Al:HfO2 in the antipolar Pbca phase, 6.25 cation% Al, with compensating V_O on 1.56% of O sites, in-plane lattice fixed to the polar phase's (001) plane at +2% biaxial strain, most stable orientation of this phase, one Hf30Al2O63 special quasirandom structure
functional: PBEsol
remark: not checked against measurements
shortest edge of the pseudocubic cell: 4.900 Å
middle edge of the pseudocubic cell: 5.098 Å
longest edge of the pseudocubic cell: 5.323 Å

monoclinic P21/c HfO2 with 12.5% cation-site Al doping and 3.12% of O sites vacant for charge compensation, zero pressure, one Hf28Al4O62 SQS
functional: LDA
remark: not checked against measurements
shortest edge of the pseudocubic cell: 4.981 Å
middle edge of the pseudocubic cell: 5.103 Å
longest edge of the pseudocubic cell: 5.159 Å